{"formula": "wurtzite ZnO", "sg": "P63mc", "case": "Pd on Zn's site, charge +2, spin 1, about C3v symmetry, nucleus: Zn with 4 O at 1.92 to 2.06 Å, 3.02 Å from the atom with the most spin, mean of 3 alike", "xc": "HSE", "remark": "the isotropic part lacks core polarization", "a_iso(⁶⁷Zn) [MHz]": -2.78, "axial component (A∥ − A_iso)/2 of the ⁶⁷Zn hyperfine tensor [MHz]": 0.06}